Crystal & Symmetry & Case & Theory & Remark & Result \\
\hline
Ag2SnAs2 & P-3m1 & - & OFR2 & doubtful: it includes the strain energy of another functional's geometry & ΔH$_f$ 0.1 eV per atom \\
La2CoNi & P-3m1 & 1 + 1 superlattice & DFT-HSE06 & - & calculated VBM–CBM gap 0.0 eV \\
Sc4Os3Ru3Co2 & R-3m & 1 + 1 superlattice & MACE-MPA-0 (machine-learned potential) & - & c$_{44}$ 60.73 GPa; ν$_H$ 0.345; aggregate compressional wave velocity V$_P$ 5.352 km s⁻¹; aggregate shear-wave velocity V$_S$ 2.602 km s⁻¹; Debye temperature from elastic constants 345.5 K \\
monoclinic Cd$_2$Ti$_4$SiC & P2/c, No. 13 & superlattice with a 2 + 2 repeat & PET-OMAD-S (machine-learned potential) & doubtful: it relaxed to a cell whose proportions differ from the given one's by over 8% & ΔH$_f$ -0.3 eV per atom \\